{"formula": "Pt3Se4", "sg": "R-3m", "case": "neutral N interstitial, 28-atom cell, Se-rich", "xc": "HSE06", "remark": "doubtful: it includes the strain energy of another functional's geometry", "formation energy [eV]": 3.90}
{"formula": "In3CuAg12", "sg": "P4/mmm, No. 123", "case": "neutral O(i) center, 32-atom supercell", "xc": "r²SCAN+rVV10", "density of states within about 0.4 eV of the Fermi level [states/eV per atom]": 0.288}
{"formula": "Al2AuCa(001) surface", "sg": "Cmcm, No. 63", "case": "thickness t = 14.0 Å", "xc": "HSE06", "density of states within about 0.2 eV of the Fermi level [states/eV per atom]": 0.469}
{"formula": "Sc4CSeS2", "sg": "I4/mmm", "xc": "r²SCAN+rVV10", "volume [Å³ per atom]": 17.1}
{"formula": "MoW2VSi8", "sg": "P4/mmm, No. 123", "case": "Ge(Si) center (next to 5 Si, 4 V and 1 W), 1/32 substitution", "xc": "HSE06", "substitution energy [eV]": 0.63}
{"formula": "Ga10NiLa2(101) surface", "sg": "I4/mmm, No. 139", "case": "thickness t = 12.7 Å", "xc": "PBEsol", "density of states within about 0.2 eV of the Fermi level [states/eV per atom]": 0.315}
{"formula": "ZnLa2O2", "sg": "I4/mmm, No. 139", "case": "neutral V(O) center, 25-atom supercell", "xc": "PBEsol", "density of states within about 0.4 eV of the Fermi level [states/eV per atom]": 0.619}
{"formula": "BiMgSrI", "sg": "R-3m, No. 166", "case": "two-dimensional crystal, 2-layer", "xc": "LDA", "electron affinity [eV]": 3.88}
{"formula": "chromium titanium aluminum carbide (TiCr2AlC2)", "sg": "P63/mmc, No. 194", "case": "Si(C) center, 1/16 substitution", "xc": "r2SCAN", "density of states within about 0.4 eV of the Fermi level [states/eV per atom]": 0.452, "spin polarisation near the Fermi level [%]": 32.85, "net spin moment of the cell [μB]": 29.57, "largest spin moment on one atom [μB]": 2.016}
{"formula": "Ta2TeSe2", "sg": "Pm, No. 6", "xc": "SOGGA", "remark": "doubtful: it includes the strain energy of another functional's geometry", "energy of mixing from Ta2Se3 and Ta2Te3 in the P21/m structure [meV/atom]": 0.245}
{"formula": "calcium peroxide (CaO2)", "sg": "C2/c, No. 15", "case": "(010) surface, thickness t = 5.3 Å", "xc": "HSE06", "calculated band gap [eV]": 2.71}
{"formula": "AlRhCl6", "case": "Pt(Rh) center in a sheet, 1/4 substitution", "xc": "HSE06", "calculated widest gap near the Fermi level [eV]": 2.111, "calculated gap between filled and empty levels [eV]": 2.111, "net spin moment of the cell [μB]": 1, "largest spin moment on one atom [μB]": 0.554}
{"formula": "Cu3Ni", "sg": "C2/m, No. 12", "case": "neutral O(i) center, 32-atom supercell", "xc": "HSE06", "density of states within about 0.4 eV of the Fermi level [states/eV per atom]": 0.259}
{"formula": "TiAl2", "sg": "Cmmm", "case": "Pb substituting for Al (site 3 of 3), 1 in 24", "xc": "HSE06", "density of states within about 0.4 eV of the Fermi level [states/eV per atom]": 0.304}
{"formula": "AuNiPd2", "sg": "P4/mmm, No. 123", "case": "Hg(Au) center, 1/8 substitution", "xc": "r²SCAN-L", "density of states within about 0.4 eV of the Fermi level [states/eV per atom]": 0.888, "net spin moment of the cell [μB]": 10.54, "largest spin moment on one atom [μB]": 0.908}
{"formula": "Co2BaN2(101) surface", "sg": "I4/mcm, No. 140", "case": "thickness t = 5.0 Å", "xc": "r2SCAN", "mean distance to the nearest neighbour [Å]": 1.957, "distance between the film's outermost nuclei [Å]": 2.996, "shortest distance between two atoms [Å]": 1.670}
{"formula": "Bi2Te2Se(001) surface", "sg": "P21/m, No. 11", "case": "thickness t = 11.9 Å", "xc": "HISS", "calculated band gap [eV]": 0.79, "observed": "bulk Bi2Te2Se (R-3m): band gap 0.3 eV"}
{"formula": "Co3MnHf2", "sg": "R-3m, No. 166", "case": "Ir(Co) center, 1/12 substitution", "xc": "HSE06", "remark": "doubtful: it includes the strain energy of another functional's geometry", "substitution energy [eV]": -1.68}
{"formula": "Ca5MgTe6", "sg": "C2/m", "xc": "PBEsol", "remark": "doubtful", "mean electron effective mass [electron masses]": 0.35}
{"formula": "IrVNbTi", "sg": "F-43m, No. 216", "xc": "SOGGA", "density of states within about 0.2 eV of the Fermi level [states/eV per atom]": 0.662, "mean Fermi velocity [10⁵ m/s]": 4.142}
{"formula": "Ni6Pt2Fe(100) surface", "sg": "C2/m, No. 12", "case": "thickness t = 7.7 Å", "xc": "r2SCAN", "surface energy [J/m²]": 2.36}
{"formula": "chromium monogermanide (CrGe)", "sg": "P6/mmm, No. 191", "xc": "HSE06", "density of states within about 0.2 eV of the Fermi level [states/eV per atom]": 0.415}
{"formula": "Co2Pt3Cu", "sg": "P4/mmm", "xc": "AM05", "net magnetic moment [μB per atom]": 0.80}
{"formula": "aluminum nitride (AlN)", "sg": "P42/mnm, No. 136", "case": "Sc(Al) center, 1/32 substitution", "xc": "HSE06", "calculated widest gap near the Fermi level [eV]": 5.119, "calculated gap between filled and empty levels [eV]": 5.119, "observed": "undoped AlN (phase not stated): band gap 6.2 eV (298 K, second group's measurement, ±0.1 eV, optical absorption)"}
{"formula": "TiHfV4O10", "sg": "Amm2, No. 38", "case": "N(O) center (next to 1 Hf and 2 V), 1/30 substitution", "xc": "r²SCAN+D3(BJ)-ATM", "calculated widest gap near the Fermi level [eV]": 0.248, "calculated gap between filled and empty levels [eV]": 0.248}
{"formula": "Ni8N", "sg": "Fm-3m, No. 225", "case": "Pd(Ni) center (13-fold site), 1/32 substitution", "xc": "r2SCAN", "density of states within about 0.4 eV of the Fermi level [states/eV per atom]": 1.184, "spin polarisation near the Fermi level [%]": -54.30, "net spin moment of the cell [μB]": 13.87, "largest spin moment on one atom [μB]": 0.838}
{"formula": "Al5Co4Ru", "case": "film, in (101) orientation,, roughly 11 Å in thickness, corresponding to a {510} face of the cubic parent", "xc": "PBEsol", "lattice constant a [Å]": 2.861, "lattice constant b [Å]": 14.55, "mean distance to the nearest neighbour [Å]": 2.429, "height between the outermost atoms [Å]": 10.54}
{"formula": "Ru6NbTa2Ti3", "sg": "P4mm, No. 99", "case": "neutral V(Ta) center (next to 8 Ru, 4 Ta and 2 Ti), supercell size: 24 atoms, reference: pure elements", "xc": "PBEsol", "formation energy [eV]": 1.42}
{"formula": "Zn2Hg3Se2Te3(010) surface", "sg": "Cm, No. 8", "case": "thickness t = 6.5 Å", "xc": "PBEsol+D3(BJ)", "remark": "doubtful: it includes the strain energy of another functional's geometry", "surface energy [J/m²]": 0.51}
{"formula": "Ti3B4", "sg": "C2/m", "case": "Sn substituting for Ti (7-fold site), 1 in 15", "xc": "PBEsol", "substitution energy [eV]": 3.52}
{"formula": "MoW4Ta2", "sg": "Cm, No. 8", "case": "neutral Ta(W) center (site 1 of 4), supercell size: 28 atoms, reference: pure elements", "xc": "r²SCAN+SOC", "remark": "doubtful: it includes the strain energy of another functional's geometry", "formation energy [eV]": -0.09}
{"formula": "Ti5HfN4", "sg": "P-1, No. 2", "case": "C(N) center (next to 1 Hf and 5 Ti), 1/12 substitution", "xc": "GAM", "density of states within about 0.4 eV of the Fermi level [states/eV per atom]": 0.541}